KMnO₄ (Pnma), (001) surface plane, film thickness 7.4 Å by DFT (PBEsol) -> surface formation energy 0.11 J/m²
Pd₂Ga₂Al (P-3m1), (10-10) surface plane, film thickness 11.0 Å by DFT (PBEsol) -> surface formation energy 1.66 J/m²
NbRu₃Ge₂ (P4/mmm), (101) surface plane, film thickness 11.4 Å by mBEEF (remark: doubtful: it includes the strain energy of another functional's geometry) -> surface formation energy 2.06 J/m²
CdHg₂S₃ (Cmc2₁), (100) surface plane, film thickness 12.4 Å by PET-MAD-S 1.6 (machine-learned potential) -> surface formation energy 0.20 J/m²
SrCa₂Pd₂ (P4/mbm), (100) surface plane, film thickness 7.9 Å by DFT (r2SCAN) -> surface formation energy 0.55 J/m²
CoAsO4 (Imma), (110) surface, 8.0 Å film by PET-OMat-S (machine-learned potential) -> surface formation energy 0.73 J/m²
ordered LaP₀.₈As₀.₂ (Immm), (100) surface plane, film thickness 8.5 Å by r2SCAN+SOC (remark: doubtful: it includes the strain energy of another functional's geometry) -> surface formation energy 1.21 J/m²
Mg₂TaN₃ (Cmc2₁), (100) surface plane, film thickness 5.1 Å by SevenNet-l3i5 (machine-learned potential) -> surface formation energy 1.16 J/m²